Simulation summary

When ZrAs2O7 (space group Pnnm) is calculated with r²SCAN, the density of states effective mass for electrons is 0.52 m0, the electron effective density of states (Nc) at 300 K is 9.5e+18 cm⁻³, the gap to the next-higher conduction band is 0.44 eV, the valence-band hole effective mass is 3.1 m0, the hole density-of-states effective mass is 4.0 m0 and the Nv at 300 K is 2e+20 cm⁻³.